{"compound": "α-cristobalite SiO2(101) surface with 4.9 NH2 groups per nm²", "system": "surface N atom (bonded to 2 H and Si; level with the surface's top heavy atom; one of 4 alike)", "method": "HSE06 ΔSCF on r2SCAN+rVV10 geometries", "remark": "its lab check passed, but had no case like this; one of several forms of this termination; the surface is metastable, as it has a lower form", "N 1s photoelectron peak position on a vacuum-referenced binding-energy scale calibrated with one experimental line [eV]": 403.13}